At the DFT (PBEsol) level, Ni2Cu3 (space group Immm, no. 71) (-1% (100) biaxial strain) shows an electronic density of states near the Fermi level (within about 0.2 eV) of 1.027 states/eV per atom, a highest spin magnetic moment among all atomic sites of 0.000 μ_B, an E(ε) − E(0) of 2.366 meV per atom and a mean in-plane stress (negative in compression) of -3.569 GPa.

According to r2SCAN meta-GGA, Ru2Rh2Co (space group R3m, no. 160) has an electronic density of states near the Fermi level (within about 0.2 eV) of 1.045 states/eV per atom, a spin polarization near E_F of -15.76 % and a highest spin magnetic moment among all atomic sites of 2.006 μ_B.

At the PET-OMat-S (machine-learned potential) level, NbCu2 (space group Fd-3m, no. 227) shows a formation enthalpy of 0.10 eV per atom.

According to HSE06+BSE, LuGaO3 (space group Pm-3m, no. 221) has a n_BSE(589 nm) of 2.261.

According to PET-OMat-S (machine-learned potential), ZrP (space group P63/mmc, no. 194) (at the lattice parameters of NpP) (remark: doubtful: it relaxed to a cell whose proportions differ from the given one's by over 8%) has a lowest optical phonon frequency at Γ (imaginary shown as negative) of 114.4 1/cm.

According to DFT (PBEsol), HfTa2TiO8 (space group P2/m, no. 10) has a magnetization M of 0.11 μ_B/atom.

According to rVV10, C4N5S3 (space group P-1, no. 2) (uniaxially strained by +2% along [010], zero transverse strain) has an electronic density of states near the Fermi level (within about 0.4 eV) of 0.187 states/eV per atom, an E(ε) − E(0) of 0.831 meV per atom and a stress along the uniaxial loading direction (positive for tension) of 0.932 GPa.

According to r2SCAN meta-GGA, LaFe2Zn2C (space group P4/mmm, no. 123) has a theoretical density of 7.159 g/cm³, an average nearest-neighbour interatomic distance of 2.316 angstrom, a lattice parameter along the a axis of 3.983 angstrom, a unit-cell edge length c of 5.751 angstrom and an average Fe-site bond length (2 nearest neighbors) of 1.992 angstrom.